According to r2SCAN ΔSCF on r2SCAN+rVV10 geometries, a surface Hf atom (bonded to 4 F and 4 O; 2.3 Å below the adsorbate-free surface's top heavy atom) beside intact adsorbed HF on fluorinated monoclinic HfO2(-111) surface (18.3 F/nm²) (coverage 0.76 per nm²) (remark: its lab check passed, but had no case like this; the surface is metastable, as it has a lower form; a bond of the surface opens; less sure for a transition metal in a compound) has a core-level Hf 4f7/2 binding-energy shift (relative to the substrate's own line) of 1.25 eV, an initial-state part of the Hf 4f7/2 shift (relative to the substrate's own line) of 0.95 eV and a final-state (screening) part of the Hf 4f7/2 shift (relative to the substrate's own line) of 0.30 eV.